Simulation summary

- Sr-Ir-Cu-Zn compound SrIrCuZn in R3m: PET-MAD-S 1.6 (machine-learned potential) volume 21 Å³ per atom
- Ga2Al3N4P in R3m, As substituting for N (site 3 of 4), 1 in 12: r²SCAN substitution energy 2.4 eV
- Y-Pt-Cu compound Y2Pt5Cu5 in Pmmm, Vac_Pt^0 defect (next to 4 Cu, 5 Pt and 3 Y), 24-atom host supercell: r²SCAN density of states within about 0.4 eV of the Fermi level 0.354 states/eV per atom
- Y2ZrSb3 (yttrium zirconium antimonide) in I4/mmm, (100) surface plane, 8.5 Å thick film: DFT-LDA density of states within about 0.2 eV of the Fermi level 0.517 states/eV per atom